[r2SCAN on HSE06 geometries] β-Si3N4 (P6_3/m), vacancy–boron defect pair (Va_N–B_Si), charge +1, spin 1/2, on the N site with 3 Si at a mean 1.73 Å, about Cs symmetry, nucleus: N with 3 Si at 1.70 to 1.76 Å, 1.7 Å from the atom with the most spin (remark: this charge is never the stable one): quadrupole coupling eQVzz/h of ¹⁴N = -2.19 MHz, net spin on the atom (in its Voronoi cell) = 0.035 electrons